compound	space group	system	functional	remark	result
ScInLa$_2$Se$_6$	Pm	-	HSE	-	calculated band gap 1.62 eV
Li2TiO3	C2/c	(010) surface, 12.8 Å film	HSEsol	-	calculated smallest direct gap 3.373 eV
In$_3$P$_2$Sb	I$\bar{4}$m2	-	GGA-PBEsol	-	volume 28.2 Å³/atom
PdNi$_4$	-	(110)-oriented film, ≈9-Å-thick layer, film plane {100} in the underlying cubic frame	HSE	-	calculated band gap 0.00 eV
NbW$_3$CoNi$_3$Ge$_4$	Pm	-	r²SCAN	-	calculated band gap 0.00 eV
SrCo$_2$Ga$_2$	I4/mmm	(100) face, 8.3 Å thick film	SevenNet-0 (machine-learned potential)	-	surface energy 0.96 J/m2
Sc6SiSe3S2	C2/m	(010) surface, 11.2 Å film	HSE	-	work function 2.78 eV
silver sulfite	P2$_1$/c	(001) face, 14.1 Å thick film	GGA-PBEsol	-	electron affinity 3.67 eV
LaY$_2$ScO$_6$	Cm	(010) face, 5.6 Å thick film	r²SCAN+D3(BJ)	-	surface energy 1.51 J/m2
Ni$_3$AgSn$_3$	Cm	(010) face, 4.1 Å thick film	GGA-PBEsol	-	work function 4.54 eV
VSnSe4	P2/m	-	r²SCAN+D3(BJ)	-	density 5.768 g/cm³; mean distance to the nearest neighbour 2.562 Å; mean distance from Sn to its 6 nearest neighbours 2.688 Å; mean distance from V to its 6 nearest neighbours 2.541 Å
NbMnPt$_{14}$	P4/mmm	neutral vacancy on the Pt sublattice ($\mathrm{V_{Pt}}$) (site 3 of 5), supercell of 32 atoms	r²SCAN	-	mean outward shift of the defect site's first shell of neighbours -0.041 Å; largest shift of a host atom 0.080 Å
NaCl-type gadolinium phosphide	-	(001) face, 11.3 Å thick film	PET-OMat-S (machine-learned potential)	-	surface energy 0.66 J/m2
V$_3$Mo$_5$N$_8$	P$\bar{3}$m1	neutral vacancy on the Mo sublattice ($\mathrm{v_{Mo}}$) (site 3 of 3), supercell size: 32 atoms, reference: pure elements	GGA-PBEsol	-	formation energy 1.77 eV
SnGe$_8$Si$_3$	P3m1	-	OFR2	-	calculated gap between filled and empty levels 0.000 eV
CsNaCuP	P2$_1$/m	P-site Si ($\mathrm{Si_{P}}$), 1 out of 8	r²SCAN	-	net spin moment of the cell 1 μB; largest spin moment on one atom 0.166 μB
Ir$_3$Ni$_4$	I4/mmm	-	GGA-PBEsol	-	calculated band gap 0.00 eV
Ti3S5Te	P3m1	-	GGA-PBEsol	-	density of states within about 0.4 eV of the Fermi level 0.390 states/eV per atom
Mg$_3$Au$_2$Zn$_4$	C2/m	Zn-site Cd ($\mathrm{Cd_{Zn}}$) (next to 2 Au, 6 Mg and 2 Zn), 1 out of 16	vdW-DF3-opt1	doubtful: it includes the strain energy of another functional's geometry	substitution energy 0.14 eV
Zr4AsN2S	P-6m2	neutral N interstitial, 32-atom cell, from the pure elements	r²SCAN+SOC	doubtful: it includes the strain energy of another functional's geometry	formation energy 2.69 eV
W$_7$Cr$_6$	R$\bar{3}$m	-	HSE	-	density of states within about 0.4 eV of the Fermi level 0.728 states/eV per atom
RbSr$_2$O$_6$I	R$\bar{3}$	I-site Br ($\mathrm{Br_{I}}$), 1 out of 4	HSE	-	calculated widest gap near the Fermi level 3.737 eV; calculated gap between filled and empty levels 3.737 eV
TiNb	I4/mmm	(110) surface, 4.9 Å film	GGA-PBEsol	-	surface energy 2.08 J/m2
SnZrBr6	C2/m	-	GLLB-SC	doubtful	hole mass (harmonic mean over directions) 0.489 m_e
BaSi7P10	P1	Te substituting for P (site 3 of 10), 1 in 20	SOGGA	doubtful: it includes the strain energy of another functional's geometry	substitution energy 1.05 eV
Rb3KNa2Bi2	P3m1	-	Hartree-Fock	-	calculated widest gap near the Fermi level 4.965 eV; calculated gap between filled and empty levels 4.965 eV
In$_5$Ga$_3$P$_4$As$_4$	P3m1	In-site Sn ($\mathrm{Sn_{In}}$) (site 3 of 5), 1 out of 15	GGA-PBEsol	doubtful	substitution energy 0.70 eV
CrRuIrGa	-	(110)-oriented film, approx. thickness 10 Å, Mn instead of the outermost Cr	r²SCAN	-	net magnetic moment 0.71 μB/atom
Cd4ZnSeTe4	R3m	-	GGA-PBEsol	-	calculated smallest direct gap 0.388 eV
ZnGa$_8$Al$_2$	P4/mmm	neutral vacancy on the Ga sublattice ($\mathrm{V_{Ga}}$) (site 2 of 3), supercell of 33 atoms	GGA-PBEsol	-	density of states within about 0.4 eV of the Fermi level 0.388 states/eV per atom
Ta$_2$Au	Fmmm	(010) face, 10.6 Å thick film	HSE	-	density of states within about 0.2 eV of the Fermi level 0.684 states/eV per atom
VMo2TaS8	Pmm2	Cr substituting for Mo (site 2 of 2), 1 in 4	r²SCAN	-	spin polarisation near the Fermi level -23.99 %; net spin moment of the cell 2.594 μB; largest spin moment on one atom 1.966 μB